DFT results

formula; symmetry; case; functional; remark; result
UCuP2 (uranium copper phosphide); I4/mmm, No. 139; arsenic-for-phosphorus substitution (4-fold site), 25% As; PBEsol+SOC; doubtful; "density of states within about 0.4 eV of the Fermi level 1.273 states/eV per atom; net spin moment of the cell 2.168 μB; largest spin moment on one atom 1.074 μB; largest orbital moment on one atom, in size 1.357 μB"
YRh4B4; P42/nmc; Ag substituting for Rh, 6.25% Ag; DFT-PBEsol; -; density of states within about 0.4 eV of the Fermi level 0.388 states/eV per atom
Ca6In2O; Fm-3m; S substituting for O, 1 in 4; DFT (r2SCAN); doubtful; density of states within about 0.4 eV of the Fermi level 0.665 states/eV per atom
Cu3Au-type MnPt3; -; arsenic-for-manganese substitution, 1 in 8; DFT (r2SCAN); -; "density of states within about 0.4 eV of the Fermi level 0.665 states/eV per atom; spin polarisation near the Fermi level 13.08 %; net spin moment of the cell 33.98 μB; largest spin moment on one atom 4.182 μB"
intermetallic YScAgIn; F-43m, No. 216; neutral yttrium-on-indium antisite, 32-atom cell; DFT (r2SCAN); -; density of states within about 0.4 eV of the Fermi level 0.892 states/eV per atom
Y2Sc4Sn3O2 (yttrium scandium tin oxide); I4/mmm, No. 139; -; r²SCAN+SOC; -; density of states within about 0.4 eV of the Fermi level 0.508 states/eV per atom
intermetallic MgScZnIn; F-43m, No. 216; lithium-for-magnesium substitution, 1 in 8; DFT (r2SCAN); -; density of states within about 0.4 eV of the Fermi level 0.337 states/eV per atom
Sc4Pt2NiZn; R-3m; Zr substituting for Sc (14-fold site), 1 in 16; mBEEF; -; density of states within about 0.4 eV of the Fermi level 0.635 states/eV per atom
Hf3TaS7Se; P3m1; Br substituting for S (site 4 of 7), 1 in 28; rVV10; doubtful: the average over energy may be far from the value at the Fermi level itself, and can even change the other way; density of states within about 0.4 eV of the Fermi level 0.188 states/eV per atom
Sr2MgIr4Ge3; P-4m2; neutral Ir vacancy (site 1 of 3), 30-atom cell; DFT (r2SCAN); -; density of states within about 0.4 eV of the Fermi level 0.414 states/eV per atom
intermetallic Ti2Mo5; R-3m, No. 166; lead-for-molybdenum substitution (site 2 of 3), 1 in 20; hybrid DFT (HSE06); -; density of states within about 0.4 eV of the Fermi level 0.636 states/eV per atom
Ta3InB2 (tantalum indium boride); P6_3/mmc, No. 194; -; DFT (LDA); -; density of states within about 0.4 eV of the Fermi level 0.296 states/eV per atom
purple gold (AuAl2); -; hafnium-for-gold substitution, 1 in 16; DFT (r2SCAN); doubtful; density of states within about 0.4 eV of the Fermi level 0.298 states/eV per atom
Hf2Zr5NbN8 (hafnium zirconium niobium nitride); P2/m, No. 10; bismuth-for-hafnium substitution, 1 in 4; hybrid DFT (HSE06); -; density of states within about 0.4 eV of the Fermi level 0.244 states/eV per atom
Ag3BiSe4 (silver bismuth selenide); C2/m, No. 12; sulfur-for-selenium substitution (next to 4 Ag and 2 Bi), 1 in 16; DFT-PBEsol; -; density of states within about 0.4 eV of the Fermi level 0.403 states/eV per atom
HfTaNb2C4 (hafnium tantalum niobium carbide); R3m, No. 160; oxygen-for-carbon substitution (next to 3 Hf and 3 Nb), 1 in 16; HSEsol; -; density of states within about 0.4 eV of the Fermi level 0.228 states/eV per atom